| Formula | Symmetry | Case | Theory | Vibrational energy ħω of He in the fixed host (lowest of three modes) [meV] | Vibrational energy ħω of He in the fixed host (middle of three modes) [meV] | Vibrational energy ħω of He in the fixed host (highest of three modes) [meV] |
|---|---|---|---|---|---|---|
| Ni3Si | Pm-3m | He trapped at a vacancy of Ni, He next to 8 Ni and 4 Si | r2SCAN meta-GGA | 67 | 69 | 69 |